Simulation summary

crystal	system	method	remark	height of the mobile cation above the layer's middle [Å]
a CuInP2S6-type monolayer of CuInP2Se6	at -1% biaxial strain, relaxed from a polar start, dipole pointing up	GGA-PBEsol	the same calculation in r2SCAN+rVV10 missed its lab check	1.296